DFT results

1. elementary step CH3NH* → CH2NH* + H* at the Al/Co-terminated (110) surface of CoAl: harmonic transition-state theory on RPBE//rev-vdW-DF2 log10 k_fwd (s⁻¹) at 200 °C 7.4, log10 k_fwd (s⁻¹) at 300 °C 8.3, log10 k_fwd (s⁻¹) at 400 °C 9.0, log10 kb (s⁻¹ per site, unit coverages) at 300 °C 3.9
2. amorphous InGaZnO4 with 6.9 OH per 100 Å² of surface, reaction O-H* + Ru(tmm)(CO)3 → O-Ru(CO)3(tmm·H)* (Ru(tmm)(CO)3 = tricarbonyl(trimethylenemethane)ruthenium), 1.16 nm² cell: r2SCAN+rVV10 (remark: this method missed its lab check on barriers; a lower path may exist; one patch of a glass that a learned potential made; the saddle may be that of another motion; the slab has a lower form) ETS − EIS, with the adsorbed state as initial state (IS) 1.11 eV, ETS relative to the separated reactants 0.29 eV
3. aqueous conversion of [Pb(C4H4O6)(H2O)] (distorted seesaw, singlet, ligand bound by 1 alcohol OH and 2 carboxyl O, protonated at alcohol O and coordinated alcohol O) to [Pb(C4H4O6)(H2O)3] (square pyramidal, singlet, ligand bound by 2 carboxyl O, protonated at alcohol O ×2), balanced by liquid water; ligand, in any protonation state: L-tartrate: LC-ωPBE-D3(BJ)/SMD//B3LYP-D4 with no outer waters (remark: not checked against measurements) standard Gibbs energy change at 25 °C 25.3 kJ mol⁻¹
4. gaseous NS, name: nitrogen monosulfide: CCSD(T)//ωB97X-D3(BJ) (remark: not checked against measurements) vertical ionization potential 8.85 eV, adiabatic IE 8.83 eV, electron affinity at the fixed neutral geometry 0.93 eV, vertical electron detachment energy of the anion 1.30 eV
5. tetragonal BaTiO3 (P4mm), Rh on Ti's site: DD-RSH-CAM (remark: the perfect host is probably unstable at 0 K; less sure for a partly filled d or f shell; the carriers may be the host's own; a charge may not be stable) (3+/+) transition level above the valence band 0.86 eV, (3+/+) transition level below the conduction band 3.49 eV
6. adsorbate-free Ru (0001) facet, surface Ru atom (bonded to 9 Ru, and to Si of the adsorbate; level with the adsorbate-free surface's top heavy atom; one of 3 alike) beside intact adsorbed SiF2, coverage 0.99 per nm²: r2SCAN+rVV10 smallest bonded Ru–Ru distance 2.61 Å, d_max(Ru–Ru) 2.80 Å, d(Ru–Si_ads) 2.36 Å
7. dimerized Si(100) slab (2×1 reconstruction, one terminal H per dimer atom), cell's unreacted Si-H bonds (7, held in place) around the step Si-H* + BCl3 → Si-BCl2* + HCl, 1.2 nm² cell: PBEsol Born charges (remark: not checked against measurements; the product may have lower forms; rough, from few k-points) integrated molar absorption coefficient summed over their IR stretching bands (after the step, field normal to the surface) 67 km/mol
8. Nb at the coincidence interface of Mo(110) with Ta-terminated WC-type TaN(0001), one solute atom per 1.05 nm², matched at 15:14 surface cells, rotated by 0.4°, TaN strained by 1.4% and -0.7%: DFT-PBEsol (remark: not checked against measurements; an idealized interface, with no sites tried inside the TaN) solute binding energy at the most stable site relative to a substitutional site in bulk Mo, negative if bound 0.04 eV
9. α-cristobalite SiO2(101) slab with single (Q3) silanols at a coverage of 4.9 nm⁻², O atom (in C2H7O2Si; bonded to O and Si) of the adsorbed product of the step O-SiMe2(NMe2)* + H2O2 → O-SiMe2(OOH)* + HNMe2 (earlier: SiMe2(NMe2)2 binds at O-H and loses NMe2 as HNMe2), coverage 0.61 per nm²: r2SCAN ΔSCF on r2SCAN+rVV10 geometries (remark: not checked against measurements; the product may have lower forms) initial-state part of the O 1s shift (relative to O bonded to H and O in gaseous H2O2) -0.19 eV
10. ferroelectric orthorhombic HfO2, substitutional Ag impurity at the Hf site (Ag_Hf): DD-RSH-CAM (remark: less sure for a partly filled d or f shell) acceptor ionization energy (0/-) 1.87 eV, (0/-) acceptor level below the conduction band 5.24 eV, (-/2-) double acceptor level above the valence band 2.17 eV, (-/2-) double acceptor level below the conduction band 4.93 eV, (2-/3-) triple acceptor level above the valence band 3.48 eV, (2-/3-) triple acceptor level below the conduction band 3.62 eV
11. 4H-SiC (P63mc), interstitial F next to interstitial F, 4H polytype, charge -1, spin 1/2, about Cs symmetry: DD-PBE0 on HSE06 geometries (remark: this charge is never the stable one) spin population summed over all C atoms 0.83 electrons, spin population summed over all F atoms 0.09 electrons, spin population summed over all Si atoms 0.08 electrons
12. adsorbate-free Mo (110) facet, Si atom (bonded to H, and to 3 Mo of the surface) of intact adsorbed Si2H6, coverage 0.89 per nm²: RPBE ΔSCF on r2SCAN+rVV10 geometries (remark: its lab check passed, but had no case like this; partly dissociated, with a bond stretched by over 18%; at best metastable, as a reacted form is lower) Si 2p3/2 XPS peak position on a Fermi-referenced binding-energy scale calibrated with one measured line 99.92 eV
13. CHNH(a) → CNH(a) + H(a) on the Si-terminated (110) face of Mo3Si: harmonic transition-state theory on r2SCAN+rVV10//rev-vdW-DF2 (remark: the same calculation in rev-vdW-DF2 missed its lab check on barriers) log10 k_fwd (s⁻¹) at 200 °C 1.9, log10 k_fwd (s⁻¹) at 300 °C 3.9, log10 k_fwd (s⁻¹) at 400 °C 5.4, log10 kb (s⁻¹ per site, unit coverages) at 300 °C 7.6
14. gaseous StBu, name: tert-butanethiyl radical: ωB97X-D3(BJ) Hirshfeld spin population on the C atom not bonded to H 0.03, Hirshfeld spin population on the S atom 0.90
15. the reaction H2* + F* → HF* + H* on Ru/Si-terminated CsCl-type RuSi(110): r2SCAN+rVV10//rev-vdW-DF2 (remark: not checked against measurements) reaction energy with each species adsorbed separately 0.84 eV
16. neutral hydrolysis of the Si-N bond in the silicon oxynitride cluster model Si(NHSiH3)(OSiH3)(OH)-NHSiH3 in water, 3 further explicit waters, in pure water, associative path: ωB97M-V/SMD//B3LYP-D4 (remark: this method missed its lab check; ωB97M-V's Si-N barriers are far below those from measured etch rates) in vacuo electronic energy contribution to the free energy of activation at 25 °C 19.0 kJ mol⁻¹, solvation part of ΔG_act (continuum model, T = 25 °C) -6.4 kJ mol⁻¹, zero-point correction to the Gibbs free energy barrier at 25 °C 16.9 kJ mol⁻¹, ΔH_therm contribution to ΔG‡(25 °C) -8.5 kJ mol⁻¹, entropic component of the activation free energy (−TΔS, 25 °C) 65.7 kJ mol⁻¹
17. clean β-Ga2O3(010), top Ga atom (originally bonded to 3 O) carrying 3 Cl and 2 PMe3 (the surface has 3 H on its O atoms), 1.37 nm² cell: r2SCAN+rVV10 (remark: a state may be metastable; the surface is metastable, as it has a lower form) Bader charge of the Ga atom 1.49 e, total ligand charge from Bader analysis -1.27 e, outward displacement of the Ga atom 2.55 Å, shortest bond distance from the Ga atom to the surface 1.97 Å, CN of Ga to the surface (remaining bonds, excluding ligands) 1
18. gaseous SBr2⁻, doublet, anion of: sulfur dibromide: ωB97X-D3(BJ) energy of zero-point vibrations 0.028 eV
19. Cr-substituted m-phase ZrO2 (P21/c) with a Cr cation fraction of 6.25% and a compensating O-vacancy fraction of 1.56%, stress-free, one quasi-random Zr30Cr2O63 cell: DFT-PBEsol direction-averaged clamped-strain static permittivity 20.6, smallest principal component of the clamped static dielectric tensor 17.2, second-largest principal static permittivity at constant strain 21.0, largest principal static dielectric constant at fixed strain 23.8
20. gas-phase dissociative electron attachment e⁻ + InMe2(hfac) → InMe2 + hfac⁻, hfac: hexafluoroacetylacetonato: PBE0-D3(BJ)//ωB97X-D3(BJ) (remark: not checked against measurements) thermochemical threshold at 0 K 0.35 eV
21. amorphous-phase Ru2Si, melt-quenched, atoms at rest: PBEsol + Kubo-Greenwood (remark: the same calculation in r2SCAN missed its lab check on glasses; a learned potential made the glass) electrical resistivity in the T → 0 limit 170 uOhm cm
22. two-quintuple-layer α-In2Se3 slab with stacking sequence AcBbA-BcCaB and both tetrahedral sides adjoining the van der Waals gap, sites lettered from the bottom, anions in capitals, doped by two symmetric gates, carriers at 300 K, atoms held fixed, steps are vacuum above minus below, each extrapolated to the plane midway between the outermost atoms: r2SCAN+rVV10 (remark: this method missed its lab check) step in electrostatic potential with 3×10¹³ excess electrons per cm² -9.7 mV
23. wet-etch reaction in which HF in water breaks the Si-Si bond of silicon modeled as a Si(OH)3-SiH3 cluster, no further explicit waters, etchant at 1 mol/L, direct path with no adduct: ωB97M-V/SMD//B3LYP-D4 (remark: this method missed its lab check) largest free energy barrier at 25 °C measured from the reactants or any preceding minimum 163.3 kJ mol⁻¹, log10 of the Eyring rate constant per bond (s⁻¹) at 25 °C and 1 M etchant -15.8, log k2 (Eyring, per bond, k2 in M⁻¹ s⁻¹, 25 °C, infinite dilution) -15.8
24. amorphous Al2O3 with 7.2 OH per 100 Å² of surface, bis(cyclopentadienyl)dimethylhafnium adsorbed, 1.11 nm² cell, gas at 10 Pa: transition-state theory on HSE06-D3(BJ)//r2SCAN+rVV10 (remark: not checked against measurements; includes a surface proton's move; one patch of a glass that a learned potential made; the slab has a lower form) log10 of the equilibrium fractional coverage by the intact molecule at 250 °C, ignoring reactions -6.4
25. beta-Si3N4, interstitial H atom (H_i), charge -1, no free-carrier scattering, 1e20 defects/cm³, averaged over directions: PBEsol (partly with r2SCAN force constants) + T-matrix and Boltzmann transport (remark: the same calculation in r2SCAN missed its lab check on dopants that give free carriers; the defect's scattering is probably a little low; this method makes the pure crystal's conductivity far too high) κL at 200 K 171 W/mK, κL at 400 K 83.1 W/mK, κL at 600 K 54.7 W/mK
26. bare Cu(111), reaction MoO2Cl2 → MoO2Cl* + Cl* (dissociative adsorption), 0.88 nm² cell: rev-vdW-DF2//r2SCAN+rVV10 (remark: not checked against measurements) E_ads before reaction (negative = bound) -0.87 eV, E_rxn (product vs. separated reactants) -1.16 eV, reaction energy at the most stable site found, from separated reactants to product -1.23 eV
27. amorphous ZrO2 on amorphous Al2O3, Zr atom (bonded to 5 O at 1.97 to 2.26 Å and 1 H at 1.97 Å; bonded to the added H; 0.9 Å into the amorphous ZrO2 from the interface) at interstitial H (charge -1; 0.1 Å into the amorphous Al2O3 from the interface) in a stack: PBEsol ΔSCF on HSE06 geometries (remark: atoms' shifts narrowly missed their lab check; one small model of the interface) defect-induced shift in the Zr 3d binding energy of the same atom -0.40 eV, Zr 3d binding-energy shift excluding final-state screening, vs. the same atom with no defect -0.36 eV, final-state contribution to the Zr 3d core-level shift relative to the same atom without the defect -0.04 eV
28. aqueous-phase Si–F bond scission in SiH3-F by water (aided by HF), 3 further explicit waters, etchant at 1 mol/L, associative path: PBE0-D3(BJ)/SMD//B3LYP-D4 (remark: this method missed its lab check) largest free energy barrier at 25 °C measured from the reactants or any preceding minimum 59.4 kJ mol⁻¹, log10 of the Eyring rate constant per bond (s⁻¹) at 25 °C and 1 M etchant 2.4
29. thermally driven ALD of NiSi on nickel/silicon-terminated NiSi(111), dosing the diazadiene complex [Ni(iPr-dad)2] and then SiH2Cl2, doses: 10 Pa for 2 s then 100 Pa for 10 s, with 5 s purges, iPr-dad: 1,4-diisopropyl-1,4-diazabutadiene: a mean-field microkinetic model on r2SCAN+rVV10//rev-vdW-DF2 (worse than guessing on published processes) (remark: this model missed its lab check; growth from the precursor alone may be false; the model has no sink for the precursor's carbon, so any that stays limits growth; some by-products' volatility is assumed; no growth of NiSi, with solid C favoured; that may be false, as this functional puts deposition too far uphill; not yet steady) net growth per cycle (GPC) of Ni at 400 °C 0.00 atoms/nm², net growth per cycle (GPC) of Si at 400 °C 0.028 atoms/nm²
30. zinc blende Al0.83Sc0.17N doped with 2.08% In on the cation sites, stress-free, one quasi-random Al39Sc8InN48 cell: HSE06 on r2SCAN+rVV10 geometries (remark: not checked against measurements) ΔE vs. wurtzite (B4) 74.7 meV per formula unit
31. dissociative electron capture by gaseous RuCl(CO)3 to give Ru(CO)3 + Cl⁻: r2SCAN-D4//ωB97X-D3(BJ) (remark: not checked against measurements) thermochemical threshold at 0 K -0.08 eV
32. HfO2 with the monoclinic P21/c structure and 3.12% cationic substitution by C, stress-free, one quasi-random Hf31CO64 cell: r2SCAN+rVV10 direction-averaged clamped-strain static permittivity 16.6, smallest principal component of the clamped static dielectric tensor 14.2, second-largest principal static permittivity at constant strain 17.3, largest principal static dielectric constant at fixed strain 18.3